First-principles data

Within LC-ωPBE-D3(BJ)/SMD//B3LYP-D4, aqueous Ge–Ge hydrolysis of the germanium model cluster Ge(GeH3)(OH)2–GeH3 (no-adduct direct mechanism, +1 explicit H2O, neat water) (remark: this method missed its lab check; ωB97M-V's barriers for Ge and SiGe are far above those from measured etch rates) is found to have a Gibbs free energy barrier at 25 °C (largest rise from the reactants or any preceding minimum) of 169.6 kJ mol⁻¹ and a lg(k/s⁻¹) per bond from Eyring theory in pure H2O at 25 °C of -16.9.
the aqueous cleavage of the Si-Sb bond of Si(OH)3-SbH2 (a cluster model of antimony-doped silicon) by HF (3 added explicit waters, c(etchant) = 1 mol/L, associative path instead of the lowest path located) was studied in LC-ωPBE-D3(BJ)/SMD//B3LYP-D4 (remark: this method missed its lab check), where its Gibbs free energy barrier at 25 °C (largest rise from the reactants or any preceding minimum) equals 62.2 kJ mol⁻¹.
the aqueous oxidation of the Si-Si bond of SiH2-SiH2 in the ring SiH2(SiH2)4 (a cluster model of amorphous silicon) by peracetic acid (etchant conc. 1 M, 3 added explicit waters, alternate to the lowest path located, single-step oxidation mechanism) was studied in ωB97M-V/SMD//B3LYP-D4 (remark: this method missed its lab check), where its Gibbs free energy barrier at 25 °C (largest rise from the reactants or any preceding minimum) equals 109.6 kJ mol⁻¹.
Si-Si bond breaking in SiF2-Si by H2O with H3PO4 assistance, edge site, ten-atom Si cage with H termination, (100)-face cluster model, aqueous (3 added explicit waters, c(etchant) = 1 mol/L, associative path instead of the lowest path located) was studied in LC-ωPBE-D3(BJ)/SMD//B3LYP-D4 (remark: this method missed its lab check), where its Gibbs free energy barrier at 25 °C (largest rise from the reactants or any preceding minimum) equals 94.4 kJ mol⁻¹.
the hydrolysis of the Si–C bond in SiF3-CH2Si(OH)3 (a cluster model of SiC or SiCO) by water in aqueous solution (3 additional explicit water molecules, pure water, associative pathway, not the lowest one found) was studied in ωB97M-V/C-PCM//B3LYP-D4 (remark: this method missed its lab check), where its Gibbs free energy barrier at 25 °C (largest rise from the reactants or any preceding minimum) equals 162.1 kJ mol⁻¹.
Within LC-ωPBE-D3(BJ)/SMD//B3LYP-D4, the Si–O bond-breaking reaction in the etching of SiGe oxide by aqueous H3PO4 with H3O⁺, modeled by the Si(OH)3-OGe(OH)3 cluster (second alternative pathway (not the lowest found), associative, +3 explicit H2O, 1 M etchant preassociated) (remark: this method missed its lab check) is found to have a Gibbs free energy barrier at 25 °C (largest rise from the reactants or any preceding minimum) of 58.5 kJ mol⁻¹.
Si–Si bond breaking by HF attack on Si(SiH3)(OH)2-SiH3 in water (cluster model for Si) (4 added explicit waters, c(etchant) = 1 mol/L, associative path instead of the lowest path located) was studied in ωB97M-V/SMD//B3LYP-D4 (remark: this method missed its lab check), where its Gibbs free energy barrier at 25 °C (largest rise from the reactants or any preceding minimum) equals 70.2 kJ mol⁻¹.
aqueous-phase scission of the silicon–oxygen bond in Si(OH)2F-OSiH3 (a molecular model for SiO2) by HF (with 2 extra explicit water molecules and 1 M etchant, via an associative route) was studied in PBE0-D3(BJ)/SMD//B3LYP-D4 (remark: this method missed its lab check), where its Gibbs free energy barrier at 25 °C (largest rise from the reactants or any preceding minimum) equals 48.3 kJ mol⁻¹ and its log10 of the pseudo-first-order Eyring rate constant per bond in s⁻¹ at 25 °C and 1 mol/L etchant equals 4.3.
the wet-etch step in which aqueous F⁻ breaks the Sn-O bond of the SnO2 cluster model Sn(OH)3-OSn(OH)3 (with 6 more explicit water molecules and 1 mol dm⁻³ etchant, entering group attaches to the metal first, not the most favourable route found) was studied in LC-ωPBE-D3(BJ)/SMD//B3LYP-D4 (remark: this method missed its lab check; rough, as a constrained structure stands in for a saddle; the metal has fewer neighbors than in many solids, so may react far more easily than its film; the metal may hold too few waters; ωB97M-V's barriers on metals are below measured ones; forms with a further bridge, which can be much lower, were left out), where its Gibbs free energy barrier at 25 °C (largest rise from the reactants or any preceding minimum) equals 53.1 kJ mol⁻¹.
Within PBE0-D3(BJ)/SMD//B3LYP-D4, the Ge-H bond cleavage of cluster GeH(SiH3)2-H (SiGe model) by acid hydrolysis, H3O⁺(aq) (adduct-free direct pathway, 1 M etchant, 3 added explicit waters) (remark: this method missed its lab check; ωB97M-V's barriers for Ge and SiGe are far above those from measured etch rates) is found to have a Gibbs free energy barrier at 25 °C (largest rise from the reactants or any preceding minimum) of 145.6 kJ mol⁻¹ and a log10 of the pseudo-first-order Eyring rate constant per bond in s⁻¹ at 25 °C and 1 mol/L etchant of -12.7.
Within ωB97M-V/SMD//B3LYP-D4, aqueous-phase HF attack cleaving the Ti–N linkage of the TiF3-NHTi(OH)3 cluster representing an oxidized titanium nitride surface (extra explicit waters: 3, etchant: 1 M, path: new group binds to the metal first) (remark: this method missed its lab check; the metal has fewer neighbors than in many solids, so may react far more easily than its film; the metal may hold too few waters; ωB97M-V's barriers on metals are below measured ones; forms with a further bridge, which can be much lower, were left out) is found to have a Gibbs free energy barrier at 25 °C (largest rise from the reactants or any preceding minimum) of 34.8 kJ mol⁻¹ and a log10 of the pseudo-first-order Eyring rate constant per bond in s⁻¹ at 25 °C and 1 mol/L etchant of 6.7.
Within LC-ωPBE-D3(BJ)/SMD//B3LYP-D4, the aqueous cleavage of the Si-C bond of SiF3-CH2SiH3 (a cluster model of SiC or SiCO) by F⁻ with NH4⁺ (3 additional explicit water molecules, 1 M preassociated etchant, alternative associative pathway, not the lowest path found) (remark: this method missed its lab check; rough, as a constrained structure stands in for a saddle) is found to have a Gibbs free energy barrier at 25 °C (largest rise from the reactants or any preceding minimum) of 130.6 kJ mol⁻¹.
aqueous-phase Si–Cl bond cleavage by H2O in a Si(SiH3)3–Cl cluster representing silicon after halogen etching (extra explicit H2O: 2, medium: pure water, mechanism: associative) was studied in PBE0-D3(BJ)/SMD//B3LYP-D4 (remark: this method missed its lab check), where its Gibbs free energy barrier at 25 °C (largest rise from the reactants or any preceding minimum) equals 31.5 kJ mol⁻¹ and its lg(k/s⁻¹) per bond from Eyring theory in pure H2O at 25 °C equals 7.3.
low-k OSG Si-C hydrolysis (aqueous, ethylenediamine-assisted, cluster model Si(OSiH3)2(OH)-CH3) (with 3 extra explicit water molecules and 1 M etchant, via an associative route) was studied in PBE0-D3(BJ)/SMD//B3LYP-D4 (remark: this method missed its lab check), where its Gibbs free energy barrier at 25 °C (largest rise from the reactants or any preceding minimum) equals 151.4 kJ mol⁻¹ and its log10 of the pseudo-first-order Eyring rate constant per bond in s⁻¹ at 25 °C and 1 mol/L etchant equals -13.7.
Within r2SCAN-D4/SMD//B3LYP-D4, the aqueous cleavage of the Zr-O bond of Zr(OSiH3)2(OH)-OSiH3 (a cluster model of a silicate of Zr) by H3PO4 (3 further explicit waters, etchant at 1 mol/L, a path on which the metal first binds the new group) (remark: this method missed its lab check; the metal has fewer neighbors than in many solids, so may react far more easily than its film; the metal may hold too few waters; ωB97M-V's barriers on metals are below measured ones; forms with a further bridge, which can be much lower, were left out) is found to have a Gibbs free energy barrier at 25 °C (largest rise from the reactants or any preceding minimum) of 55.0 kJ mol⁻¹ and a log10 of the pseudo-first-order Eyring rate constant per bond in s⁻¹ at 25 °C and 1 mol/L etchant of 3.2.
the aqueous cleavage of the Si-N bond of Si(NH2)2(OH)-NHSiH3 (a cluster model of silicon nitride) by OH⁻ (2 further explicit waters, etchant at 1 mol/L, an alternative to the lowest path found, associative path) was studied in DLPNO-CCSD(T)/CBS//B3LYP-D4 plus ωB97M-V/SMD solvation (remark: this method missed its lab check; ωB97M-V's Si-N barriers are far below those from measured etch rates), where its Gibbs free energy barrier at 25 °C (largest rise from the reactants or any preceding minimum) equals 66.4 kJ mol⁻¹.
Within ωB97M-V/C-PCM//B3LYP-D4, the oxidation of the Si-Si bond in the silicon cluster model Si(SiH3)(OH)2-SiH3 by HOCl in aqueous solution (etchant conc. 1 M, single-step oxidation, 3 added explicit H₂O) (remark: this method missed its lab check; only the oxidant's O transfer was searched, and its Cl transfer may be much faster) is found to have a Gibbs free energy barrier at 25 °C (largest rise from the reactants or any preceding minimum) of 84.1 kJ mol⁻¹ and a log10 of the pseudo-first-order Eyring rate constant per bond in s⁻¹ at 25 °C and 1 mol/L etchant of -1.9.
Within PBE0-D3(BJ)/SMD//B3LYP-D4, Si–C bond cleavage by H3PO4 in the low-k organosilicate cluster model Si(OSiH3)2(OH)-CH3 in aqueous solution (3 added explicit waters, c(etchant) = 1 mol/L, associative path instead of the lowest path located) (remark: this method missed its lab check) is found to have a Gibbs free energy barrier at 25 °C (largest rise from the reactants or any preceding minimum) of 185.7 kJ mol⁻¹.
Within LC-ωPBE-D3(BJ)/SMD//B3LYP-D4, the Si-H bond of Si(OH)3-H cleaved by HF with H3O⁺ in water (reactants plus 3 explicit H2O, preformed etchant complex conc. 1 M, associative mechanism) (remark: this method missed its lab check) is found to have a Gibbs free energy barrier at 25 °C (largest rise from the reactants or any preceding minimum) of 77.5 kJ mol⁻¹ and a log10 of the per-bond transition state theory rate in s⁻¹ at 25 °C with 1 M preformed etchant complex of -0.8.
Within r2SCAN-D4/SMD//B3LYP-D4, the aqueous cleavage of the Sn-O bond of Sn(CH3)(OH)2-OSn(OH)2CH3 (a cluster model of a tin-oxo resist) by acetic acid (3 further explicit waters, etchant at 1 mol/L, a path on which the metal first binds the new group) (remark: this method missed its lab check; rough, as its top isn't a saddle; the metal has fewer neighbors than in many solids, so may react far more easily than its film; the metal may hold too few waters; ωB97M-V's barriers on metals are below measured ones; forms with a further bridge, which can be much lower, were left out) is found to have a Gibbs free energy barrier at 25 °C (largest rise from the reactants or any preceding minimum) of 37.5 kJ mol⁻¹ and a log10 of the pseudo-first-order Eyring rate constant per bond in s⁻¹ at 25 °C and 1 mol/L etchant of 6.2.
H2O2 oxidation of the Ge–Ge linkage of Ge(OH)2F-GeH3 (a molecular model of germanium) in water (stepwise oxidation mechanism, 3 additional explicit waters, etchant concentration 1 mol/L) was studied in LC-ωPBE-D3(BJ)/SMD//B3LYP-D4 (remark: this method missed its lab check; ωB97M-V's barriers for Ge and SiGe are far above those from measured etch rates), where its Gibbs free energy barrier at 25 °C (largest rise from the reactants or any preceding minimum) equals 139.3 kJ mol⁻¹ and its log10 of the pseudo-first-order Eyring rate constant per bond in s⁻¹ at 25 °C and 1 mol/L etchant equals -11.6.
Within ωB97M-V/SMD//B3LYP-D4, the aqueous cleavage of the Si-Si bond of Si(OH)-Si at a corner of a ten-atom cage cut from silicon and capped with H, as on a (111) face (a cluster model of silicon) by HF with H3O⁺ (3 additional explicit water molecules, 1 M preassociated etchant, alternative associative pathway, not the lowest path found) (remark: this method missed its lab check) is found to have a Gibbs free energy barrier at 25 °C (largest rise from the reactants or any preceding minimum) of 112.3 kJ mol⁻¹.
Within DLPNO-CCSD(T)/CBS//B3LYP-D4 plus ωB97M-V/SMD solvation, the Si–N bond-breaking reaction between HF and Si(OH)3-NH2 (silicon nitride in the cluster approximation) under aqueous conditions (with 4 extra explicit water molecules and 1 M etchant, via an associative route) (remark: this method missed its lab check; ωB97M-V's Si-N barriers are far below those from measured etch rates) is found to have a Gibbs free energy barrier at 25 °C (largest rise from the reactants or any preceding minimum) of 15.8 kJ mol⁻¹ and a log10 of the pseudo-first-order Eyring rate constant per bond in s⁻¹ at 25 °C and 1 mol/L etchant of 10.0.
the aqueous cleavage of the Zn-O bond of Zn(OH)(H2O)2-OZn(OH)(H2O)2 (a cluster model of an oxide of In, Ga, Zn or Sn, such as IGZO or ITO) by acetic acid (with 3 more explicit water molecules and 1 mol dm⁻³ etchant, entering group attaches to the metal first, not the most favourable route found) was studied in PBE0-D3(BJ)/SMD//B3LYP-D4 (remark: this method missed its lab check; the metal has fewer neighbors than in many solids, so may react far more easily than its film; the metal may hold too few waters; ωB97M-V's barriers on metals are below measured ones; forms with a further bridge, which can be much lower, were left out), where its Gibbs free energy barrier at 25 °C (largest rise from the reactants or any preceding minimum) equals 26.2 kJ mol⁻¹.
Within LC-ωPBE-D3(BJ)/SMD//B3LYP-D4, hydrolysis of the Si–N bond in the silicon nitride cluster model Si(OH)3-NHSiH3 by water in aqueous solution (no additional explicit waters, 1 M etchant, associative alternative to the lowest path found) (remark: this method missed its lab check; ωB97M-V's Si-N barriers are far below those from measured etch rates) is found to have a Gibbs free energy barrier at 25 °C (largest rise from the reactants or any preceding minimum) of 127.5 kJ mol⁻¹.
Within LC-ωPBE-D3(BJ)/SMD//B3LYP-D4, the aqueous cleavage of the Si-O bond of Si(OSiH3)3-OH (a cluster model of SiO2) by OH⁻ with N(CH3)4⁺ (reactants plus 3 explicit H2O, preformed etchant complex conc. 1 M, associative mechanism) (remark: this method missed its lab check) is found to have a Gibbs free energy barrier at 25 °C (largest rise from the reactants or any preceding minimum) of 67.9 kJ mol⁻¹ and a log10 of the per-bond transition state theory rate in s⁻¹ at 25 °C with 1 M preformed etchant complex of 0.9.
Within DLPNO-CCSD(T)/CBS//B3LYP-D4 plus ωB97M-V/SMD solvation, the reaction of HF with Ge(OH)3–OSiH3 (model compound for oxidized SiGe) that cleaves the Ge–O linkage in aqueous solution (no additional explicit waters, 1 M etchant, associative alternative to the lowest path found) (remark: this method missed its lab check) is found to have a Gibbs free energy barrier at 25 °C (largest rise from the reactants or any preceding minimum) of 91.7 kJ mol⁻¹.
Within r2SCAN-D4/SMD//B3LYP-D4, the aqueous cleavage of the Ge-Si bond of GeH(OH)2-SiH3 (a cluster model of SiGe) by HF with H3O⁺ (3 further explicit waters, etchant at 1 mol/L, its parts already together, an alternative to the lowest path found, associative path) (remark: this method missed its lab check; ωB97M-V's barriers for Ge and SiGe are far above those from measured etch rates) is found to have a Gibbs free energy barrier at 25 °C (largest rise from the reactants or any preceding minimum) of 163.2 kJ mol⁻¹.
Within ωB97M-V/C-PCM//B3LYP-D4, Ge-Ge bond cleavage by F⁻ in the germanium cluster model Ge(GeH3)(OH)2-GeH3 in water (1 additional explicit water molecule(s), etchant 1 mol/L, associative pathway) (remark: this method missed its lab check; with so few waters the barrier may be far off; ωB97M-V's barriers for Ge and SiGe are far above those from measured etch rates) is found to have a Gibbs free energy barrier at 25 °C (largest rise from the reactants or any preceding minimum) of 78.5 kJ mol⁻¹ and a log10 of the pseudo-first-order Eyring rate constant per bond in s⁻¹ at 25 °C and 1 mol/L etchant of -1.0.
Within PBE0-D3(BJ)/SMD//B3LYP-D4, aqueous-phase scission of the indium–phosphorus bond in In(OH)2(H2O)-PH2 (a molecular model for InP) by HF (extra explicit waters: 4, etchant: 1 M, path: new group binds to the metal first) (remark: this method missed its lab check; the metal has fewer neighbors than in many solids, so may react far more easily than its film; the metal may hold too few waters; ωB97M-V's barriers on metals are below measured ones) is found to have an effective activation Gibbs energy at 25 °C (maximum rise above the lowest preceding minimum, reactants and off-path minima included) of 75.5 kJ mol⁻¹ and a log10 of the pseudo-first-order Eyring rate constant per bond in s⁻¹ at 25 °C and 1 mol/L etchant of -0.4.
the aqueous cleavage of the Si-Si bond of SiH(SiH3)F-SiH3 (a cluster model of silicon) by OH⁻ with N(CH3)4⁺ (3 further explicit waters, etchant at 1 mol/L, its parts already together, associative path) was studied in LC-ωPBE-D3(BJ)/SMD//B3LYP-D4 (remark: this method missed its lab check), where its Gibbs free energy barrier at 25 °C (largest rise from the reactants or any preceding minimum) equals 45.4 kJ mol⁻¹ and its log10 of the per-bond transition state theory rate in s⁻¹ at 25 °C with 1 M preformed etchant complex equals 4.8.
Within LC-ωPBE-D3(BJ)/SMD//B3LYP-D4, the aqueous cleavage of the Sn-O bond of Sn(OH)3-OSn(OH)2CH3 (a cluster model of a tin-oxo resist) by F⁻ (with 3 more explicit water molecules and 1 mol dm⁻³ etchant, entering group attaches to the metal first, not the most favourable route found) (remark: this method missed its lab check; the metal has fewer neighbors than in many solids, so may react far more easily than its film; the metal may hold too few waters; ωB97M-V's barriers on metals are below measured ones; forms with a further bridge, which can be much lower, were left out) is found to have a Gibbs free energy barrier at 25 °C (largest rise from the reactants or any preceding minimum) of 56.9 kJ mol⁻¹.